Simulation summary

Formula & Symmetry & Theory & Result \\
\hline
KCa2Mg2As3 & R-3m & r2SCAN+rVV10 & calculated band gap 1.51 eV \\
monoclinic ferrous molybdate & #13 & r2SCAN+U & lesser of the donor's d share of the valence edge and the acceptor's d share of the conduction edge 67 % \\